r²SCAN+rVV10 run on 0.25 ML O(hcp)/Ru(0001)-(2×2), surface Ru atom (bonded to 9 Ru, and to Cl of the adsorbate; 1.2 Å below the adsorbate-free surface's top heavy atom; one of 2 alike) beside intact adsorbed MoCl5, coverage 0.99 per nm² (remark: at best metastable, as a reacted form is lower) finished: minimum Ru–Ru bond length = 2.59 Å, longest Ru–Ru bond = 2.73 Å, d(Ru–Cl_ads) = 2.43 Å